DFT results

| Crystal | Symmetry | Case | Functional | Remark | Result |
|---|---|---|---|---|---|
| trigonal AlAs<sub>3</sub>GaIn | P3m1, no. 156 | (11-20) surface, film thickness 8.2 Å | SCAN | - | ionization potential 5.3 eV |
| tetragonal Co<sub>2</sub>Ni<sub>4</sub>Zr | I4/mmm, no. 139 | (101) surface, film thickness 3.7 Å | HISS | - | density of states within about 0.2 eV of the Fermi level 0.324 states/eV per atom; spin polarisation near the Fermi level 21.61 %; largest spin moment on one atom 2.360 μB |
| monoclinic Hf<sub>2</sub>Mg<sub>3</sub>N<sub>6</sub>Ti | C2/m, no. 12 | (100) surface, film thickness 13.2 Å | hybrid DFT (HSE06) | - | surface energy 1.1 J/m2 |
| Ta2Se9 | P-1 | neutral Se vacancy (site 7 of 9), 44-atom cell, Ta-rich | r2SCAN+D3(BJ) | - | formation energy 0.1 eV |
| tetragonal PdZn<sub>3</sub> | I4/mmm, no. 139 | - | DFT (LDA) | - | density of states within about 0.2 eV of the Fermi level 0.221 states/eV per atom; mean Fermi velocity 10.50 10⁵ m/s |
| rhombohedral Cd<sub>6</sub>HgS<sub>3</sub>Te<sub>4</sub> | R3m, no. 160 | - | hybrid DFT (HSE06) | - | calculated widest gap near the Fermi level 0.447 eV; calculated gap between filled and empty levels 0.447 eV |
| Ruddlesden-Popper Mn<sub>2</sub>O<sub>7</sub>Sr<sub>3</sub> | - | neutral Vac<sub>O</sub> (site 3 of 3), vs. pure elements, 48 atoms/cell | BEEF-vdW | not the ground state; doubtful: it includes the strain energy of another functional's geometry | formation energy 2.0 eV |
| triclinic Al<sub>3</sub>CaGe | P1, no. 1 | neutral Vac<sub>Al</sub> (site 1 of 3), vs. pure elements, 25 atoms/cell | hybrid DFT (HSE06) | doubtful: it includes the strain energy of another functional's geometry | formation energy -0.1 eV |
| TiAu2Al | Fm-3m | Pt substituting for Au, 1 in 16 | DFT-PBEsol | - | substitution energy -1.0 eV |
| ullmannite nickel antimonide sulfide | - | (001) surface, film thickness 11.7 Å | DFT (r2SCAN) | - | surface energy 0.5 J/m2 |
| rhombohedral CdPbSeTe | R3m, no. 160 | - | DFT (LDA) | - | calculated widest gap near the Fermi level 1.185 eV; calculated gap between filled and empty levels 1.185 eV |
| HfNbSn | I4/mmm | (001) surface, 15.2 Å film | vdW-DF-cx | - | calculated band gap 0.0 eV |
| tetragonal AlAu<sub>5</sub>Mn | P4/mmm, no. 123 | - | DFT (LDA) | - | density of states within about 0.4 eV of the Fermi level 0.444 states/eV per atom; spin polarisation near the Fermi level -26.32 %; largest spin moment on one atom 4.075 μB |
| 1T-hafnium(IV) telluride | - | As<sub>Te</sub>, substitution level 1/18 | r2SCAN+D3(BJ) | - | substitution energy 0.8 eV |
| triclinic Ag<sub>4</sub>In<sub>4</sub>S<sub>5</sub>Se<sub>3</sub> | P1, no. 1 | - | MACE-MPA-0 (machine-learned potential) | - | shear modulus (Hill average) 13.04 GPa; Young's modulus (Hill average) 35.68 GPa; highest zone-centre vibration of the computed cell 298.1 cm⁻¹; energy of mixing from AgInS2 and AgInSe2 in the Pna21 structure 3.736 meV/atom; Poisson's ratio (Hill average) 0.368; longitudinal speed of sound in a polycrystal 3.538 km/s |
| Co2AlSi2 | P-3m1 | Mo substituting for Co, 8.33% Mo | mTASK | - | density of states within about 0.4 eV of the Fermi level 0.343 states/eV per atom |
| monoclinic Cl<sub>6</sub>InK<sub>4</sub>Tl | C2/m, no. 12 | - | DFT (LDA) | - | calculated band gap 3.3 eV |
| Li2BaGeO4 | I-42m | - | rVV10 | doubtful | hole mass (harmonic mean over directions) 1.225 m_e |
| cubic LaRhSi | P2<sub>1</sub>3, no. 198 | - | HSEsol | - | density of states within about 0.4 eV of the Fermi level 0.313 states/eV per atom |
| trigonal PtRu<sub>6</sub> | P-3m1, no. 164 | Ni<sub>Pt</sub>, with 25% nickel | DFT (r2SCAN) | - | lattice constant a 2.707 Å; lattice constant c 30.02 Å; mean distance from the doped site to its 12 nearest neighbours 2.631 Å; change in volume per atom -1.104 % |
| NaCl-type cadmium monosulfide | - | Ru<sub>Cd</sub>, substitution level 1/27 | hybrid DFT (HSE06) | doubtful | net spin moment of the cell 0.000 μB; largest spin moment on one atom 0.000 μB |
| hexagonal AgGdGe | P-62m, no. 189 | - | DFT-PBEsol | - | density of states within about 0.4 eV of the Fermi level 0.379 states/eV per atom; spin polarisation near the Fermi level -40.72 %; largest spin moment on one atom 6.996 μB |
| Cd5ZnS5Te | Cm | neutral S vacancy (site 5 of 5), 36-atom cell | hybrid DFT (HSE06) | - | calculated widest gap near the Fermi level 1.610 eV; calculated gap between filled and empty levels 1.610 eV |
| orthorhombic Co<sub>6</sub>Fe<sub>8</sub>MnNi | Fmmm, no. 69 | - | DFT-PBEsol | - | formation energy 0.0 eV/atom |